Calculated properties

## Cu3Au-type CrPt<sub>3</sub>, Ta-for-Cr substitution (Ta<sub>Cr</sub>), 1 in every 8 substituted
LDA results
density of states within about 0.4 eV of the Fermi energy: 1.045 states/eV per atom
spin polarization around the Fermi energy: 61.04 %
max. atomic spin moment m<sub>s</sub>: 2.753 Bohr magnetons

## Cd1 Se1 Te1 Zn1 (P1), neutral Te vacancy (V<sub>Te</sub>) (site 1 of 4), 32-atom supercell
r2SCAN results
average outward displacement of the defect's nearest neighbors: -0.325 angstrom
max. displacement of host atoms: 1.466 angstrom

## intermetallic TiRh<sub>2</sub>Al(100) surface (I4/mmm), d<sub>slab</sub> = 6.2 Å
HSE06 results
E<sub>vac</sub> − E<sub>F</sub>: 4.4 eV

## Au2 Se4 Si1 Sr1(100) surface (I222), d<sub>slab</sub> = 16.4 Å
r²SCAN+D4 results
calculated direct band gap: 1.417 eV

## yttrium gallium antimonide (Y<sub>6</sub>GaSb<sub>2</sub>) (P-62m)
r2SCAN results
formation energy: -0.8 eV/atom

## In4PAs2Sb (P-4m2), C substituting for P, 1 in 4
PBEsol+D3(BJ) results
remark: doubtful: it includes the strain energy of another functional's geometry
substitution energy: 3.1 eV

## lithium thallium titanium chloride (LiTl<sub>2</sub>TiCl<sub>6</sub>) (R-3), neutral Tl vacancy (V<sub>Tl</sub>), 40-atom simulation cell, with respect to the elemental phases
MS-B86bl results
remark: doubtful: it includes the strain energy of another functional's geometry
ΔE<sub>f</sub>: -0.2 eV

## intermetallic ScTiIr(100) surface (Pnma), d<sub>slab</sub> = 9.7 Å
r2SCAN results
surface energy γ: 1.9 J/m^2

## hafnium zirconium molybdenum carbide (HfZr<sub>2</sub>MoC<sub>4</sub>) (R3m), W-for-Mo substitution (W<sub>Mo</sub>), 1 in every 4 substituted
PET-OMat-S (machine-learned potential) results
remark: doubtful: the cells may differ in a second way, such as a distortion that only some of them made, so their differences needn't come from the stated change
substitution energy: -0.1 eV

## Hf4InTe8 (R-3m)
r²SCAN+rVV10 results
density of states within about 0.4 eV of the Fermi energy: 0.329 states/eV per atom

## VTiSi4 (F222), (110) surface, 4.0 Å film
PBEsol results
density of states within about 0.2 eV of the Fermi energy: 0.717 states/eV per atom

## TaRh3 (P63/mmc)
SOGGA results
density of states within about 0.4 eV of the Fermi energy: 0.687 states/eV per atom

## intermetallic ZrTaCo<sub>2</sub>Ni<sub>2</sub> (Imm2)
PBEsol+SOC results
remark: doubtful: the average over energy may be far from the value at the Fermi level itself, and can even change the other way
density of states within about 0.4 eV of the Fermi energy: 1.199 states/eV per atom

## zinc-blende CdSe (F-43m), In substituting for Cd, 1 in 16
HSE06 results
remark: doubtful
total spin magnetic moment of the cell: 0.999 Bohr magnetons

## CsCl-type RhIn (Pm-3m), Ta-for-Rh substitution (Ta<sub>Rh</sub>), 12.5% Ta-doped
r2SCAN results
a-axis lattice constant: 3.231 angstrom
average nearest-neighbor distance at the 8-coordinate dopant site: 2.845 angstrom
atomic volume change ΔΩ/Ω<sub>0</sub>: 2.498 %

## intermetallic Ti<sub>8</sub>Nb<sub>8</sub>Mo<sub>15</sub>Pb (Immm)
vdW-DF3-opt1 results
density of states within about 0.4 eV of the Fermi energy: 1.061 states/eV per atom

## intermetallic Ba<sub>5</sub>Au<sub>2</sub>Ga (I4/mcm)
PBEsol results
density of states within about 0.4 eV of the Fermi energy: 1.040 states/eV per atom

## zirconium oxide (ZrO<sub>2</sub>) (Pbcn)
SCAN results
average electron effective mass: 1.46 mₑ

## CsRb2MgBr5 (Immm), (100) surface, 7.9 Å film
HISS results
remark: doubtful: it includes the strain energy of another functional's geometry
surface energy γ: 0.2 J/m^2

## open-framework Si (Si24) (Cmcm), Ni substituting for Si (site 1 of 3), 1 in 36
HSE06 results
remark: doubtful
calculated maximum bandgap in the neighbourhood of the Fermi energy: 0.426 eV
expt.: undoped Si (Si24, Cmcm): band gap = 1.35 eV (quasi-direct)

## cobalt silicide (Co<sub>5</sub>Si) (P4/mmm), (101) surface plane, d<sub>slab</sub> = 9.9 Å
HSE06 results
remark: doubtful: it includes the strain energy of another functional's geometry
surface energy γ: 1.9 J/m^2

## CrPd12Sn3 (P4/mmm), neutral Sn vacancy (site 2 of 2), 32-atom cell
BEEF-vdW results
density of states within about 0.4 eV of the Fermi energy: 0.790 states/eV per atom
spin polarization around the Fermi energy: 25.47 %
total spin magnetic moment of the cell: 6.123 Bohr magnetons
max. atomic spin moment m<sub>s</sub>: 3.186 Bohr magnetons

## Pt2 S2 Se1 Te1 (Cm), Cr-for-Pt substitution (Cr<sub>Pt</sub>) (next to 1 S, 2 Se and 3 Te), 1 in every 12 substituted
PET-OMat-S (machine-learned potential) results
remark: doubtful: it includes the strain energy of another functional's geometry
substitution energy: 0.3 eV

## intermetallic PtNi<sub>2</sub>Cu<sub>3</sub>(11-20) surface (P3m1), d<sub>slab</sub> = 7.8 Å
r2SCAN results
density of states within about 0.2 eV of the Fermi energy: 0.692 states/eV per atom
spin polarization around the Fermi energy: -44.74 %
max. atomic spin moment m<sub>s</sub>: 1.120 Bohr magnetons

## R-Nb<sub>2</sub>O<sub>5</sub>(010) surface (C2/m), d<sub>slab</sub> = 9.6 Å
BLYP results
ionisation energy: 6.0 eV
expt.: Nb2O5 (phase not stated): ionisation energy = 7.79 eV

## ordered In<sub>0.875</sub>Ga<sub>0.125</sub>Se, 2D sheet
r2SCAN results
remark: doubtful
electron affinity: 4.2 eV

## intermetallic Ba<sub>2</sub>Pt<sub>3</sub>(110) surface (Cmce), d<sub>slab</sub> = 7.3 Å
HSE06 results
density of states within about 0.2 eV of the Fermi energy: 0.351 states/eV per atom

## intermetallic NbRh<sub>2</sub>Zn(100) surface (I4/mmm), d<sub>slab</sub> = 4.0 Å
optB88-vdW results
E<sub>vac</sub> − E<sub>F</sub>: 4.9 eV

## Pd2NiSn4 (R-3m), (10-11) surface, 3.6 Å film
r2SCAN results
mean nearest-neighbor separation: 2.592 angstrom
distance between the top and bottom atomic planes of the slab: 2.019 angstrom
minimum distance between any two atoms: 2.549 angstrom

## iridium copper oxide (IrCuO<sub>4</sub>) (I4<sub>1</sub>md)
PBEsol results
formation energy: -0.7 eV/atom

## Rb2CdGe (Cmcm), Sb substituting for Ge, 1 in 8
r2SCAN results
remark: doubtful
substitution energy: -0.9 eV

## Pb3 S1 Se2(11-20) surface (P-3m1), d<sub>slab</sub> = 4.3 Å
r2SCAN results
calculated direct band gap: 2.052 eV